First-principles data

According to PBEsol, an Al dopant on a Ge site in cristobalite-like GeSe<sub>2</sub> (I-42d) (10% Al) has a lattice parameter a of 5.593 Å, a cell length c of 9.910 Å, an average distance from the impurity site to the 4 nearest atoms of 2.400 Å and a ΔV/V (per-atom volumes) of -3.115 %. At the PBE level, a film, in (11-20) orientation, of CoPt (about 8 Å thick ({110} on the underlying cubic axes)) shows a lattice parameter a of 4.581 Å, a lattice parameter b of 4.686 Å, an avg. NN distance r<sub>NN</sub> of 2.542 Å and a thickness between the outermost atoms of 6.738 Å. According to PBEsol, TaSiC<sub>2</sub> (P6<sub>3</sub>mc) has a lattice parameter a of 3.205 Å, a cell length c of 10.98 Å, a density of 7.926 g/cm3, an avg. NN distance r<sub>NN</sub> of 1.958 Å and a minimum distance between any two atoms of 1.918 Å. At the PBEsol level, ordered Cd<sub>0.25</sub>Zn<sub>0.75</sub>S<sub>0.5</sub>Se<sub>0.5</sub> (Cmm2) shows a lattice parameter a of 7.907 Å, a lattice parameter b of 7.952 Å and a cell length c of 5.606 Å. At the r2SCAN+D3(BJ) level, TiSnS<sub>2</sub>Te<sub>2</sub> (P3m1) shows a lattice parameter a of 3.732 Å and a cell length c of 12.78 Å. At the PBE level, a Mn dopant on a Fe site in cubic Laves phase HfFe<sub>2</sub> (1 in 16) shows a lattice parameter a of 6.995 Å, an average distance from the impurity site to the 6 nearest atoms of 2.480 Å and a ΔV/V (per-atom volumes) of 0.021 %. At the PBE level, K2CdSiSe4 (I-4) shows a lattice parameter a of 7.540 Å and a cell length c of 8.773 Å. According to PBE, Te substituting for As in Al2SbAs (P-4m2) (1 in 8) has a lattice parameter a of 4.274 Å, a cell length c of 5.971 Å, an average distance from the impurity site to the 4 nearest atoms of 2.781 Å and a ΔV/V (per-atom volumes) of 1.813 %.